DFT results

According to r2SCAN-D4//ωB97X-D3(BJ), gaseous IrCp(C2H4) (name: (cyclopentadienyl)(ethylene)iridium) (remark: not checked against measurements) has a first vertical ionization energy of 6.98 eV, an adiabatic ionization energy of 6.79 eV, an electron affinity at the fixed neutral geometry of 0.67 eV, an adiabatic electron affinity of 0.93 eV and a vertical detachment energy (VDE) of the anion of 1.10 eV.
According to B2GP-PLYP-D3(BJ)//ωB97X-D3(BJ), gaseous CrCp (name: (cyclopentadienyl)chromium) has a first vertical ionization energy of 6.44 eV.